First-principles data

| compound | case | method | remark | result |
|---|---|---|---|---|
| SiO$_2$ (amorphous, surface OH: 4.1 nm⁻²) | band of the O-H stretch of hydrogen-bonded OH bonded to Si (the higher in wavenumber of 2 such; one mode per cell) at the reacting site before the step (O)2Hf(NEtMe)2* + H2O → (O)2Hf(NEtMe)(OH)* + HNEtMe (earlier: Hf(NEtMe)4 binds at O-H and loses NEtMe as HNEtMe, then the grafted group loses NEtMe as HNEtMe to another O-H), 1.5 nm² cell | rev-vdW-DF2 | not checked against measurements; one small patch, and a learned potential made the glass | IR intensity per cell with the field normal to the surface 1.9 km/mol |
| (110) face of zinc-blende ZnS covered with one H$_2$S per outermost zinc atom, with one in three molecules dissociated into SH and H | band of the rock of SH2 bonded to Zn (mixed with the wag of SH2 bonded to Zn; 3 modes per cell) at the reacting site before the step S-H* + SiMe3(NMe2) → S-SiMe3* + HNMe2, 1.2 nm² cell | PBEsol | not checked against measurements; rough, from few k-points | integrated IR absorption intensity per cell, summed over both in-plane polarisations 65 km/mol |
| (110)-oriented silicon with hydrogen surface termination outside the reaction site | band of the antisymmetric deformation of SiH3 bonded to Si (mixed with the antisymmetric deformation of SiH3 bonded to Ge; 2 modes per cell) at the reacting site after the step Si2H6(g) → SiH3* + SiH3* (at two bonded surface atoms (bare Si and bare Ge)), 1.3 nm² cell | PBEsol | not checked against measurements; the product may have lower forms; rough, from few k-points | integrated IR absorption intensity per cell, summed over both in-plane polarisations 240 km/mol |
| adsorbate-free Mo(110) | band of the antisymmetric W-F stretch of F bonded to Mo and W (2 modes per cell) at the reacting site after the step WF5* → WF4* + F* (earlier: WF6 dissociates at its bond to F), 1.1 nm² cell | r²SCAN+rVV10 | not checked against measurements; other bonds also changed, which the equation doesn't show; the product may have lower forms | IR intensity per cell with the field normal to the surface 0.6 km/mol |